DFT results

Os2Al3C (Pmn21), at 8 GPa
functional: PBE
electronic density of states near the Fermi level (within about 0.4 eV): 0.537 states/eV per atom

Sn5Si7 (Cm, #8), +2% equibiaxial strain in (001)
functional: PBEsol
electronic density of states near the Fermi level (within about 0.4 eV): 0.099 states/eV per atom
energy difference ΔE with respect to the unstrained lattice: 8.443 meV/atom
⟨σ∥⟩ (tension positive): 2.591 GPa

Mo3ReS8 (P-6m2, #187), -1.2% equibiaxial strain in (0001)
functional: PBE+D3(BJ)
electronic density of states near the Fermi level (within about 0.4 eV): 0.238 states/eV per atom
energy difference ΔE with respect to the unstrained lattice: 3.282 meV/atom
⟨σ∥⟩ (tension positive): -2.592 GPa

TaNb3O8 (Pmmm, #47), -1% equibiaxial strain in (010)
functional: WC
electronic density of states near the Fermi level (within about 0.4 eV): 0.445 states/eV per atom

Pb3PSb (P2, #3), P2 configuration
functional: PBEsol
electronic density of states near the Fermi level (within about 0.4 eV): 0.377 states/eV per atom
total energy with respect to the Pmm2-ordered phase: 12.02 meV/atom

MnCoNi2 (Pmmm, #47), -3% [100] uniaxial strain
functional: PBEsol
electronic density of states near the Fermi level (within about 0.4 eV): 1.298 states/eV per atom
largest local spin magnetic moment μ_spin: 2.732 Bohr magnetons
energy difference ΔE with respect to the unstrained lattice: 9.693 meV/atom
stress along the uniaxial loading direction (positive for tension): -9.895 GPa

spinel MgTi2O4, at a pressure of 2.5 GPa
functional: r2SCAN
electronic density of states near the Fermi level (within about 0.4 eV): 0.570 states/eV per atom

MoReS3Se (P3m1, #156), +3.6% equibiaxial strain in (0001)
functional: r2SCAN
remark: doubtful
electronic density of states near the Fermi level (within about 0.4 eV): 0.378 states/eV per atom
electron spin polarization in an energy window around EF: 40.73 %

Co3NiSi8 (Cmmm), +4.5% uniaxial strain along [100]
functional: PW91
electronic density of states near the Fermi level (within about 0.4 eV): 0.291 states/eV per atom

Ga6SbBi5 (Cm, #8)
functional: BLYP
remark: doubtful
electronic density of states near the Fermi level (within about 0.4 eV): 0.166 states/eV per atom

Ba4As3 (I-43d)
functional: PBE
electronic density of states near the Fermi level (within about 0.4 eV): 0.652 states/eV per atom

W6MoN7 (P-6m2), +1% biaxial strain in the (11-20) plane
functional: r2SCAN
electronic density of states near the Fermi level (within about 0.4 eV): 0.516 states/eV per atom
energy difference ΔE with respect to the unstrained lattice: 4.859 meV/atom
⟨σ∥⟩ (tension positive): 7.573 GPa